1. clean Ru(0001), band of the bend of CH bonded to two C and Ru (mixed with the bend of CH bonded to two C; skeletal bend at CH bonded to two C and Ru; the 5th highest in wavenumber of 6 such; 2 modes per cell) at the reacting site before the step C5H5* + H* → CpH (earlier: CpH dissociates at a bond to H), 1.0 nm² cell: rev-vdW-DF2 (remark: not checked against measurements) infrared intensity (per cell, field normal to the surface) 7.7 km/mol
2. α-cristobalite SiO$_2$(101) with a single-silanol density of 4.9 nm⁻², band of the O-H stretch of weakly hydrogen-bonded OH bonded to Si (one mode per cell) at the reacting site after the step Y-O-H* + HfCl4 → Y-O-HfCl3* + HCl (earlier: YCp3 binds at O-H and loses Cp as CpH, then H2O replaces the grafted group's Cp with OH, releasing CpH (twice)), 1.6 nm² cell: PBEsol (remark: not checked against measurements; another conformer than in r2SCAN+rVV10; one OH had gained or lost an atom beforehand, which the equation doesn't show; the product may have lower forms) infrared intensity (per cell, field normal to the surface) 240 km/mol
3. amorphous InGaZnO$_4$ slab bearing 6.9 OH per square nanometer of surface, band of the O-H stretch of hydrogen-bonded OH bonded to two Zn (one mode per cell) at the reacting site after the step O-H* + AlMe3 → O-AlMe2* + CH4, 1.2 nm² cell: rev-vdW-DF2 (remark: not checked against measurements; one small patch, and a learned potential made the glass; the product may have lower forms) infrared intensity (per cell, field normal to the surface) 21 km/mol
4. β-Si$_3$N$_4$(0001) surface terminated with 6.0 NH$_2$ and 6.0 NH per nm², band of the symmetric Hf-N stretch of NH2 bonded to Hf (one mode per cell) at the reacting site after the step N-Hf(NH2)(NEtMe)2* + NH3 → N-Hf(NH2)2(NEtMe)* + HNEtMe (earlier: Hf(NEtMe)4 binds at N-H and loses NEtMe as HNEtMe, then NH3 replaces the grafted group's NEtMe with NH2, releasing HNEtMe), 1.5 nm² cell: r2SCAN+rVV10 (remark: not checked against measurements; the product may have lower forms; less sure, as it couples to atoms that were held) infrared intensity (per cell, field normal to the surface) 42 km/mol
5. p(2×2) buckled-dimer reconstruction of clean Si(100), band of the symmetric Si-C stretch of CH3 bonded to Si (one mode per cell) at the reacting site after the step SiMe3Cl → SiMe3* + Cl*, 1.2 nm² cell: PBEsol (remark: not checked against measurements; the product may have lower forms) infrared intensity (per cell, field normal to the surface) 3.5 km/mol
6. hydroxylated α-Al2O3(0001), with 15.3 bridging OH per nm², band of the symmetric C-H stretch of CH2 bonded to two C (one mode per cell) at the reacting site after the step O-H* + Si(nPr)Cl3 → O-Si(nPr)Cl2* + HCl, 1.4 nm² cell: PBEsol (remark: not checked against measurements; the product may have lower forms) infrared intensity (per cell, field normal to the surface) 0.5 km/mol
7. clean Mo(110), band of the twist of CH2 bonded to C and Ru (mixed with the rock of CH2 bonded to C and Ru; the lower in wavenumber of 2 such; one mode per cell) at the reacting site after the step Ru(dmbd)(CO)3 → Ru(dmbd)(CO)2* + CO* (dmbd = 2,3-dimethylbutadiene), 1.1 nm² cell: rev-vdW-DF2 (remark: not checked against measurements; the product may have lower forms) infrared intensity (per cell, field normal to the surface) 0.4 km/mol